Calculated properties

Q: What does r2SCAN shifted to the HSE06 gap give for LaMgH5 (Cmcm)?
A: The calculated absorption edge offset above E<sub>g</sub> is 0.51 eV, the direct-transition absorption onset at α = 10 × 10⁴ cm⁻¹ is 3.35 eV, the 589 nm absorption coefficient due to k-conserving transitions is 0.00 per μm and the photovoltaic efficiency limit of a 0.5 μm film from direct optical transitions is 5.4 %.

Task: estimate the r2SCAN result for NiFeS<sub>4</sub> (P2<sub>1</sub>/c).
Answer: effective hole mass parallel to b 1.1 m_0, effective mass of holes at an angle of 17° to [10−1] 1.3 m_0 and effective mass of holes at an angle of 17° to [101] 2.4 m_0